Simulation summary

PET-OMat-S (machine-learned potential) predicts that A15 trivanadium silicide [#223] has a heat of formation of -0.47 eV per atom. In experiments on V3Si (Pm-3n), the formation enthalpy is -150.7 kJ/mol (cubic).

DFT (PBEsol) gives niobium nickel arsenide (Nb$_{2}$NiAs) [#11] a heat of formation of -0.53 eV per atom.

vdW-DF-C09 gives a two-dimensional structure of Sn$_{2}$PtS$_{5}$Se [#8] (number of layers: 1) (remark: doubtful: it includes the strain energy of another functional's geometry) a heat of formation of -0.45 eV per atom.

AM05 gives Ga6N2As3Sb [Pmm2] a heat of formation of -0.20 eV per atom.

DFT-LDA predicts that barium hafnium zirconium oxide (Ba$_{2}$Hf$_{2}$ZrO$_{8}$) [#12] (remark: doubtful: it includes the strain energy of another functional's geometry) has a heat of formation of -3.62 eV per atom.

DFT (PBEsol) gives the In-Bi compound In$_{5}$Bi [#155] a heat of formation of 0.02 eV per atom.

MACE-MPA-0 (machine-learned potential) gives the Ti-V-Rh compound Ti$_{3}$VRh$_{4}$ [#139] a heat of formation of -0.63 eV per atom.

MS0 predicts that zirconium vanadium telluride (ZrV$_{2}$Te$_{6}$) [#12] (remark: doubtful: it includes the strain energy of another functional's geometry) has a heat of formation of -0.56 eV per atom.

DFT (r2SCAN) gives Hf4CrN3 [P63/mmc] (remark: doubtful: it includes the strain energy of another functional's geometry) a heat of formation of -1.42 eV per atom.

hybrid DFT (HSE06) gives Cs$_{2}$SnBr$_{3}$ClI$_{2}$ [#42] a heat of formation of -1.34 eV per atom.

PET-OMAD-S (machine-learned potential) predicts that ordered Li$_{2}$BaAs$_{0.5}$P$_{1.5}$ [#38] has a heat of formation of -0.88 eV per atom.

DFT (r2SCAN) gives Cs2Rh2SeS3 [Cm] a heat of formation of -0.87 eV per atom.

DFT (r2SCAN) gives Bi3PS3 [P21/m] (remark: doubtful: it includes the strain energy of another functional's geometry) a heat of formation of -0.23 eV per atom.

rSCAN gives YGaN2 [P3m1] (remark: doubtful: it includes the strain energy of another functional's geometry) a heat of formation of -1.04 eV per atom.

MACE-MPA-0 (machine-learned potential) predicts that cubic Br6 Cs2 U1 [Fm-3m, No. 225] has a heat of formation of -1.79 eV per atom.

DFT (r2SCAN) predicts that ordered Y$_{6}$Si$_{0.5}$Ge$_{0.5}$Te$_{3}$Se$_{2}$ [#12] has a heat of formation of -1.71 eV per atom.